Computed values

[PET-OMat-S (machine-learned potential)] AuIn3Ni2 (#65): bulk modulus = 95 GPa